A surface Hf atom (bonded to 6 O, and to F of the adsorbate; 3.1 Å below the adsorbate-free surface's top heavy atom) beside intact adsorbed XeF2 on a-HfO2 functionalized with OH at 6.7 groups/nm² (at a coverage of 0.84/nm²) was studied in PBEsol ΔSCF on r2SCAN+rVV10 geometries (remark: its lab check passed, but had no case like this; one small patch, and a learned potential made the glass; its calibration, in a metal, may not carry over; at best metastable, as a reacted form is lower; less sure for a transition metal in a compound), where its Hf 4f7/2 core ionization energy (relative to the vacuum level of the surface with no adsorbate, calibrated using one experimental peak) equals 20.58 eV.